Task: estimate the r²SCAN result for CaMg3(CO3)4 (R32).
Answer: ε_elec from r2SCAN 2.64

Task: estimate the r²SCAN result for YSiF (P4/nmm).
Answer: intermediate-to-maximum principal plasma frequency ratio 1, solar absorption efficiency of a flat surface 45 %, T_vis (daylight, 10 nm thick film) 54 %, −Re(ε)/Im(ε) at a wavelength of 633 nm 0.53, power reflection coefficient at 633 nm 56 % and ΔR between polarizations at 633 nm 42 points

Q: What does PBEsol-1/2 give for Cs8Ga27Sb19 (R3)?
A: The offset of the smallest direct gap above the band gap calculated with PBEsol-1/2 is 0.00 eV.

Q: What does r²SCAN give for IrZnGa2 (P42/mnm)?
A: The V/N is 17.5 Å^3/atom.

Q: What does AMSET without the carriers' screening of phonons (r2SCAN's bands fitted to HSE06's, with spin-orbit coupling) give for Sn2GeTe3 (Pnma)?
A: The μn at 600 K from AMSET is 91 cm²/Vs, the Seebeck coefficient calculated with AMSET at 600 K and an electron concentration of 10¹⁹ cm⁻³ is -309 μV K⁻¹, the AMSET electron mobility along the second-best axis at 600 K is 19 cm²/Vs, the 1/τ_POP (electrons, pure crystal, 600 K) is 61.1 per ps, the Fröhlich scattering fraction for electrons in the impurity-free crystal at 600 K is 81 % and the electrical conductivity σ calculated with AMSET for 10¹⁹ cm⁻³ electron doping at 600 K is 131 S/cm.

Q: What does r²SCAN give for La8Sn4O3 (P4mm)?
A: The ΔHf is -1.81 eV atom⁻¹.

Q: What does r2SCANh give for bismuth pyrotitanate (Bi2Ti2O7) (P212121)?
A: The V/N is 12.9 Å^3/atom.

Q: What does PBEsol, with HSE06's band energies give for WBSe2S (P3m1) (carriers: holes)?
A: The full-matrix-element hole mobility along the axis where it is largest is 560 cm²/Vs, the in-plane hole mobility (basal plane) is 560 cm²/Vs, the c-axis hole mobility (tetragonal, trigonal or hexagonal crystal) is 290 cm²/Vs, the p-type weighted mobility μp(md*/m0)^(3/2) is 210 cm²/Vs, the hole transport relaxation time τh is 160 fs and the magnitude of the thermoelectric power α for hole doping of 10¹⁸ cm⁻³ within that model is 360 μV K⁻¹.

Q: What does r2SCAN+DMFT at 600 K, paramagnetic, with an assumed rate for phonons give for rutile niobium(IV) oxide (double counting: following, bands: r2scan, kelvin: 600) (remark: with mostly assumed scattering)?
A: The dc resistivity ρ at T = 600 K (DMFT) is 41 uOhm cm and the DMFT Seebeck coefficient at 600 K is 3 μV K⁻¹.

Task: estimate the r²SCAN result for PtGeO4 (Cmmm).
Answer: total magnetic moment per atom 0.00 μ_B/atom

Q: What does HSE06+D3 give for MgSnSb2 (I-42d)?
A: The ΔHf is -0.13 eV atom⁻¹.

Q: What does phonons alone in r2SCAN, at 300 K give for Sc3GaO (Pm-3m) (spin-orbit: if heavy)?
A: The phonon-limited electrical resistivity at room temperature (r2SCAN, including any spin-orbit correction) is 32.49 uOhm cm and the electron MFP at room temperature (r²SCAN, incl. SOC correction if any) is 4.6 nm.